Simulation summary

crystal & case & theory & remark & result \\
\hline
intact Al–O bond close to the Al2O3/In0.5Ga0.5As(001) interface with As termination & 1.7 Å into the amorphous Al2O3 from interface 1, the upper As-terminated (001) face of In0.5Ga0.5As against Al2O3, total charge 0, reaction: Al-O + H2 → Al-H + H-O & r²SCAN+rVV10 & one path at one site in one model; may include a change elsewhere in the stack; not checked against measurements & Ea,fwd 0.96 eV; barrier height for the reverse reaction 1.52 eV; energy difference between final and initial states, E_f − Ei -0.56 eV \\
reaction Rh(cod)(Cp)* → Rh(cyclo[CH2CH2CHCHCH2CHCHCH])(Cp)* + H* on Rh(211) precovered with 7.9 NH per nm² & 1.78 nm² cell, cod: 1,5-cyclooctadiene & harmonic transition-state theory on RPBE//rev-vdW-DF2 & any barrier to entering the layer is left out; may be too fast, as any rise to the separated fragments isn't counted & log10 of the reactive sticking coefficient at 300 °C, neglecting site blocking by the layer -23.0 \\
gas-phase protolysis Sn(N(CH3)2)4 + HCl → Sn(N(CH3)2)3Cl + HN(CH3)2 & - & PW6B95-D3(BJ)//ωB97X-D3(BJ) & - & enthalpy of reaction at 298 K -101.3 kJ/mol \\
Sc substituting for Hf at the 180° domain wall on (010) in ferroelectric orthorhombic (Pca2_1) HfO2 & tetragonal order parameter of equal sign on both sides, polar layers in registry, charge q = -1, defect at (0, 0, 0) referred to the nonpolar parent cell, 53 Å² of wall per defect, wall moves by O shifting within its tetrahedral cation cage & LDA on r²SCAN+rVV10 geometries & not checked against measurements; uncorrected for its images' field, which can attract the wall; may be far too low, as this method favours a form midway through the step & Ea for the wall step through the defect, easier direction 0.149 eV; energy barrier for the domain wall to step through the defect in the harder direction 0.255 eV \\
CH3I adsorbed on Al/Cu-terminated η2-CuAl(001) (axes b < c < a) & - & detailed balance with unit sticking on r²SCAN+rVV10//rev-vdW-DF2 & the same calculation in rev-vdW-DF2 missed its lab check on binding energies & log10(k_des/s⁻¹) at 200 °C 8.8; log10(k_des/s⁻¹) at 300 °C 9.7; log10(k_des/s⁻¹) at 400 °C 10.4 \\
a-GeSe & reaction Ge-Ge + H2S → Ge-SH + H-Ge of one molecule with one Ge-Ge bond, for cleavage of one 2.6 Å bond chosen for its low TS energy, with attack on Ge bound to 2 Se and 1 Ge, the leaving-group Ge joined to 2 Se and 2 Ge at 103°, 110° and 127° to the cleaved bond & PBE0-D3(BJ) on r²SCAN+rVV10 geometries & not checked against measurements; a learned potential made the glass; includes a lasting rearrangement of the glass & encounter complex energy relative to the infinitely separated molecule and glass 0.27 eV \\
β-Si3N4(0001) with OH and NH coverages of 6.0 and 6.0 nm⁻² & band of the bend of OH bonded to Si (4 modes per cell) at the reacting site before the step O-H* + Hf(NMe2)4 → O-Hf(NMe2)3* + HNMe2, cell area 1.5 nm² & DFT (PBEsol) & not checked against measurements & out-of-plane IR intensity per cell 100 km/mol \\
first transition state in the aqueous oxidation of the Ge-Ge bond of Ge(GeH3)(OH)F-GeH3 (a cluster model of germanium) by H2O2 & 3 further explicit waters, etchant at 1 mol/L, multistep oxidation; at this point: Ge-O forms and 2 H transfers & ωB97M-V/SMD//B3LYP-D4 & - & Wiberg index of the scissile Ge–Ge bond to the leaving group 0.91; IAO partial charge of the central Ge 0.96 e; q_IAO(leaving Ge) 0.24 e; Wiberg index of the developing Ge···O bond 0.41 \\
Si substituting for Ru at the coincidence interface of RuAl(110) with Ta-terminated WC-type TaN(0001) & one solute atom per 1.51 nm², matched at 6:10 surface cells, rotated by 24.7°, TaN strained by 1.6% and -0.5% & DFT (PBEsol) & the same calculation in r2SCAN missed its lab check; an idealized interface, with no sites tried inside the TaN; a lower, rearranged form isn't counted; the conductor would break within itself first & Rice-Wang embrittlement energy per solute atom, signed negative for embrittlers and positive for cohesion enhancers, solute ending up on the TaN fracture surface -0.40 eV \\
amorphous indium gallium zinc oxide with an atomic ratio of In:Ga:Zn = 1:3:6 & O atom (bonded to 1 In, 2 Ga and 1 Zn; 3.20 Å from the defect) at an O vacancy holding one H (charge -1; as H on metal; the missing O was bonded to 2 Ga and 2 Zn; nearest metals Zn at 1.8 Å, Zn at 2.2 Å, Ga at 2.7 Å, Ga at 3.1 Å and Ga at 3.4 Å) & DFT (r2SCAN) & not checked against measurements; a learned potential made the glass; it may ionize in a larger cell; metals trap two of the electrons, and in HSE06 such forms are almost never as stable as charge +1; without the cell's charged background, about 0.2 eV higher per unit of positive charge; with the core hole its sign may differ & initial-state O 1s core-level binding energy shift relative to the O average in the defect-free film 0.42 eV; initial-state oxygen 1s core-electron binding energy minus that of the same atom without the defect -0.48 eV \\
wurtzite Al0.67Sc0.33N(0001) film sandwiched between two Au(001) electrodes under short-circuit boundary conditions & 8 cation layers thick, ordered alloy with zigzag minority-cation chains, fcc Au strained to match the film, abrupt interfaces, single domain, layers numbered from the interface the polarization points away from & r²SCAN+rVV10 & not checked against measurements & Bader charge averaged over the cations in cation plane 1 2.24 e; Bader charge averaged over the cations in cation plane 2 2.24 e; Bader charge averaged over the cations in cation plane 3 2.24 e; Bader charge averaged over the cations in cation plane 4 2.24 e; Bader charge averaged over the cations in cation plane 5 2.24 e; Bader charge averaged over the cations in cation plane 6 2.24 e \\
Ge(100)-(2×1) with each dimer carrying OH on one atom and H on the other, OH always on the same side of the row & reaction O-H* + Sn(NMe2)4 → O-Sn(NMe2)3* + HNMe2 (first ligand exchange), 1.28 nm² surface cell & r²SCAN+rVV10 & - & transition-state interatomic distance of the H–N bond made in the reaction 1.37 Å; transition-state interatomic distance of the Sn–O bond made in the reaction 2.42 Å; TS bond length of the O–H bond that is cleaved 1.14 Å; TS bond length of the Sn–N bond that is cleaved 2.14 Å; lower bound on the imaginary frequency of the transition state 406 1/cm \\